DFT results

SnMgSSe, sheet | r²SCAN (remark: doubtful) | electron affinity χ: 4.03 eV
Al$_{5}$InP$_{2}$As$_{4}$ (space group P3m1), [1-100] axis strained uniaxially by +2% | r²SCAN | m$_{h}$* (harmonic average over directions): 0.310 m0 | strain energy: 3.268 meV/atom | uniaxial stress (+ tensile, − compressive): 2.303 GPa
BaSrFe2O6 (space group P4/mmm) | vdW-DF | magnetic moment: 0.72 μ_B/atom
CsZrI3 (space group P63/mmc), on the lattice of CsTiI3 | GGA-PBEsol | mean distance to the closest neighbouring atom: 3.123 Å | mean distance between the zirconium site and the 8 closest atoms: 2.989 Å
MgZrTe2 (space group P63/mmc) | HSE | volume per atom: 24.9 Å³/atom
actinium(III) oxide (space group P-3m1), (0001) plane strained biaxially by -3%, remaining dimensions unchanged | HSE | theoretical minimum direct band gap: 5.297 eV | m$_{h}$* (harmonic average over directions): 1.032 m0 | strain energy: 34.56 meV/atom | mean in-plane stress σ$_{∥}$ (positive = tensile): -10.73 GPa
NaBaCoH$_{6}$ (space group F-43m) | GGA-PBEsol (remark: without LO-TO splitting) | highest phonon wavenumber at q = 0 (without LO–TO splitting): 1833 cm-1
CuAg$_{7}$ (space group Fm-3m) | MACE-MPA-0 (machine-learned potential) | volume per atom: 17.4 Å³/atom
HgZn$_{3}$SSe$_{3}$ (space group Cm) | Stillinger-Weber (force field) | softest optical mode frequency at q = 0 (negative if unstable): 61.43 cm-1
C22H32Te4 (space group P-1) | r2SCAN+D3(BJ) | formation enthalpy: -0.04 eV per atom
chalcopyrite copper indium diselenide (space group I-42d), shear strain of +1.8% between the [001] and [100] directions | HSE | theoretical band gap E$_{g}$: 0.74 eV; vs measured: unstrained CuInSe2 (I-42d): band gap = 1.0 eV
Rb3TeO3F3 (space group R3) | SevenNet-l3i5 (machine-learned potential) | G$_{VRH}$: 11.66 GPa | VRH-averaged elastic modulus E: 30.97 GPa | single-crystal elastic constant C11: 47.60 GPa | single-crystal elastic constant C12: 26.80 GPa | single-crystal elastic constant C13: 22.67 GPa | single-crystal elastic constant C33: 34.98 GPa